Computed values

compound & symmetry & system & method & specific surface energy [J/m²] \\
\hline
Ti$_{4}$GaN$_{2}$ & P6$_{3}$/mmc, no. 194 & (10-12) surface & DFT-r2SCAN & 2.07 \\